Calculated properties

amorphous Al2O3 with 7.2 F per nm², ligand transfer F* + HCOOH → HCOO* + HF, which hands HCOO to a top Al atom (originally bonded to 2 O and 2 F), 1.11 nm² cell by rev-vdW-DF2//r2SCAN+rVV10 (remark: not checked against measurements; one patch of a glass that a learned potential made; the ligand ends on another atom; the surface is metastable, as it has a lower form) -> reaction energy (from the most strongly bound state found to the separated products) 1.25 eV